Simulation summary

When an O atom (bonded to 1 In and 2 Ga; 2.88 Å from the defect) at an O vacancy holding one H (charge +1; as H on metal; the missing O was bonded to 3 In and 1 Ga; nearest metals Ga at 1.8 Å, In at 2.2 Å, In at 2.3 Å, In at 2.8 Å and Ga at 3.4 Å) in amorphous indium-gallium oxide (3:1 In:Ga) is calculated with r2SCAN (remark: not checked against measurements; a learned potential made the glass; without the cell's charged background, about 0.2 eV higher per unit of positive charge; with the core hole its sign may differ), the initial-state O 1s core-level binding energy shift relative to the O average in the defect-free film is -0.10 eV and the initial-state O 1s core-level shift (CLS) from the same atom's binding energy in the pristine structure is 0.05 eV.
When O migration by the interstitial mechanism in Re (P63/mmc) is calculated with r2SCAN+rVV10 on rescaled r2SCAN geometries (remark: the same calculation in r2SCAN missed its lab check on diffusivities; reaching this path from the most stable site may cost more), the diffusion barrier along [001] without ZPE correction is 1.23 eV and the Em along [001] (incl. r2SCAN ZPE) is 1.20 eV.
When an In atom (in C2H6In; bonded to 2 C, and to P and In of the surface) of reacted InMe3 (split into C2H6In (on In and P) and CH3 (on P)) on clean InP(110) surface (coverage = 0.68/nm2) is calculated with r2SCAN on r2SCAN+rVV10 geometries (remark: other products may be lower), the Bader atomic charge q(In) in the electronic ground state is 0.90 e, the Bader charge of In with the core hole (hole charge included) is 1.04 e and the adsorbate Bader electron gain in the core-hole state (overstates charge transfer) is 0.63.
We ran optB88-vdW on rev-vdW-DF2 geometries on an ordered monolayer of the thiol C11H24S (R-SH → RS* + ½ H2, R = undecyl) on bare Ir(111) substrate (remark: this kind of calculation missed its lab check) and found that its packing density with the lowest energy per molecule among 3.93, 4.49 and 5.24 is 3.93 molecules/nm².
We ran PBEsol ΔSCF on r2SCAN geometries on a Cl–Si defect pair (ClO–SiZr) in monoclinic ZrO2 (charge -1, on the O site with 3 Zr at 2.05 to 2.16 Å, atom: Si with 3 O at 1.68 to 1.78 Å, part of the defect) (remark: such values missed their lab check; the frozen core may make Si's shifts 10 to 20% too large) and found that its Si 2p core-level binding energy shift relative to substitutional Si on the Zr site in charge state 0 is -1.69 eV.
We ran transition-state theory on r2SCAN+rVV10 on the etch step CHF3(g) → CF (on 3 Ta) + F (on 1 Ta) + F (on 3 Ta) + H (on 1 Ta), where that H hasn't left its own atom, but only leans on the surface (CHF3 breaking its C-F bond) on clean θ-phase TaN(0001) surface with tantalum termination (0.89 nm² slab cell) (remark: not checked against measurements; a structure isn't fully relaxed; the surface is metastable, as it has a lower form) and found that its log10 k (k in s⁻¹) at 25 °C, starting from the adsorbed state is 2.8, its log10 k (k in s⁻¹) at 250 °C, starting from the adsorbed state is 7.1 and its log10 k (k in s⁻¹) at 600 °C, starting from the adsorbed state is 9.5.
We ran PBEsol on diffusion of the pair of substitutional O and a vacancy on N sites along the Σ5 (310)[001] symmetric tilt grain boundary in rock-salt TiN (remark: not checked against measurements) and found that its defect segregation energy with respect to bulk TiN (negative = bound) is -1.04 eV.
We ran G0W0@ωB97X-D3(BJ)//ωB97X-D3(BJ) on gaseous Zn(SMe)2 (name: bis(methanethiolato)zinc) and found that its binding energy of the occupied level numbered 1 from the HOMO, degenerate sets counted once is 9.1 eV.